Ti3VC4 (space group Cmmm) / r²SCAN / mean atomic volume: 9.8 Å³ per atom